Calculated properties

rev-vdW-DF2 run on (101) surface of α-cristobalite SiO2 with 4.9 Q³ silanols/nm², band of the O-H stretch of OH bonded to La and Si (one mode per cell) at the reacting site after the step La-O-H* + HfCl4 → La-O-HfCl3* + HCl (earlier: LaCp3 binds at O-H and loses Cp as CpH, then H2O replaces the grafted group's Cp with OH, releasing CpH (twice)), in-plane cell area of 1.6 nm² (remark: not checked against measurements; the product may have lower forms) finished: out-of-plane IR intensity per cell = 2.3 km/mol
r2SCAN+rVV10 run on β-phase Si3N4 (10-10) surface with areal densities of 4.5 NH2/nm² and 4.5 NH/nm², band of the antisymmetric C-H stretch of CH3 bonded to N (the highest in wavenumber of 3 such; 5 modes per cell) at the reacting site after the step N-H* + Hf(NMe2)4 → N-Hf(NMe2)3* + HNMe2, in-plane cell area of 1.3 nm² (remark: not checked against measurements; the product may have lower forms) finished: out-of-plane IR intensity per cell = 23 km/mol
r2SCAN+rVV10 run on amorphous InGaZnO4 with 6.9 OH/nm², band of the Ga-O stretch of OH bonded to Ga (the lower in wavenumber of 2 such; one mode per cell) at the reacting site before the step O-H* + SiMe3(NMe2) → O-SiMe3* + HNMe2, in-plane cell area of 1.2 nm² (remark: not checked against measurements; one small patch, and a learned potential made the glass) finished: out-of-plane IR intensity per cell = 22 km/mol
r2SCAN+rVV10 run on Mo(110) (clean), band of the symmetric C-H stretch of CH3 bonded to C (one mode per cell) at the reacting site after the step ZnEt2 → ZnEt* + Et*, in-plane cell area of 1.1 nm² (remark: not checked against measurements; the product may have lower forms) finished: out-of-plane IR intensity per cell = 1.8 km/mol
DFT-PBEsol run on hydroxylated monoclinic HfO2(-111), with 2.3 terminal OH and 2.3 bridging OH per nm², band of the rock of CH3 bonded to C (mixed with the twist of CH2 bonded to C and Zn; the lower in wavenumber of 2 such; 2 modes per cell) at the reacting site after the step O-H* + ZnEt2 → O-ZnEt* + C2H6, 1.3 nm² cell (remark: not checked against measurements; the product may have lower forms) finished: out-of-plane IR intensity per cell = 2.4 km/mol
DFT-PBEsol run on clean Si(001)-2×1, band of the scissor of GeH2 bonded to C and Si (mixed with the rock of CH3 bonded to Ge; one mode per cell) at the reacting site after the step GeH3CH3(g) → GeH2CH3* + H* (at the two atoms of one dimer (bare Si and bare Si)), 2.4 nm² cell (remark: not checked against measurements; the product may have lower forms; rough, from few k-points) finished: in-plane infrared intensity I_x + I_y per cell = 59 km/mol
rev-vdW-DF2 run on amorphous Al2O3 with 7.2 OH/nm², band of the Al-O stretch of OH bonded to Al (mixed with the motion of the slab's own bonds; the higher in wavenumber of 2 such; one mode per cell) at the reacting site before the step O-H* + HfCl4 → O-HfCl3* + HCl, in-plane cell area of 1.1 nm² (remark: not checked against measurements; one small patch, and a learned potential made the glass; other bonds also changed, which the equation doesn't show) finished: out-of-plane IR intensity per cell = 44 km/mol
rev-vdW-DF2 run on Ru(0001) (clean), band of the skeletal bend at N bonded to two C and two Ru (mixed with the antisymmetric Ru-N stretch of N bonded to two C and two Ru; the 2nd highest in wavenumber of 3 such; one mode per cell) at the reacting site before the step NMe2* → MeN=CH2* + H* (earlier: NMe2 is adsorbed alone), in-plane cell area of 1.0 nm² (remark: not checked against measurements) finished: out-of-plane IR intensity per cell = 0.0 km/mol
DFT-PBEsol run on hydroxylated m-ZrO2(001) with 7.5 bridging OH/nm², band of the O-H stretch of hydrogen-bonded OH bonded to two Zr (3 modes per cell) at the reacting site before the step O-H* + MoO2Cl2 → O-MoO2Cl* + HCl, in-plane cell area of 1.1 nm² (remark: not checked against measurements) finished: out-of-plane IR intensity per cell = 7.9 km/mol